Computed values

GGA-PBEsol run on Na2Cl3 in R-3c, #167 finished: DOS within ~0.2 eV of EF = 1.048 states/eV per atom
r²SCAN run on WPI in P-6m2, #187 finished: DOS within ~0.2 eV of EF = 0.528 states/eV per atom
revPBE run on SnZnY in Imma, #74 finished: DOS within ~0.2 eV of EF = 0.583 states/eV per atom
GGA-PBEsol run on NiCoWSi6 in P3m1, #156 finished: DOS within ~0.2 eV of EF = 0.277 states/eV per atom
TPSS run on IrZrHfP in Pm, #6 finished: DOS within ~0.2 eV of EF = 0.646 states/eV per atom
rVV10 run on ferrous chloride, ultrathin sheet finished: DOS within ~0.2 eV of EF = 0.884 states/eV per atom, spin polarization near EF = -100 %, largest atomic spin magnetic moment = 3.520 μ_B
GGA-PBE run on AgAu2 in Immm finished: DOS within ~0.2 eV of EF = 0.259 states/eV per atom, average electron speed at the Fermi level = 12.24 10⁵ m/s
SCAN run on Zr2Fe in I4/mcm finished: DOS within ~0.2 eV of EF = 0.843 states/eV per atom